First-principles data

r2SCAN+rVV10 gives the etch step (*Ge)GeHF2 + HF(g) + H2O(g) → *GeH + GeHF3(g) + H2O(g) (HF breaking the last Ge-Ge back bond, with H2O as the proton's relay) on H-terminated Ge(111) (one H per surface Ge atom) (1.25 nm² supercell) a length of the newly formed Ge–H bond in the product of 1.54 Å.